## Sr4SiGe3 (Pmm2), Zn substituting for Ge (site 3 of 3), 1 in 12
SG4 results
remark: doubtful: it includes the strain energy of another functional's geometry
substitution energy: 0.96 eV

## L12 VCo3, Sb_Co defect, site fraction 1/24
HSE06 hybrid DFT results
substitution energy: 0.20 eV

## rock-salt BaO (Fm-3m, No. 225), P_O defect, site fraction 1/16
r2SCAN+D3(BJ) results
substitution energy: 5.75 eV

## In7GaSe5S3, Sn_In defect (site 1 of 7) in a sheet, site fraction 1/14
GGA-PBEsol results
substitution energy: 1.17 eV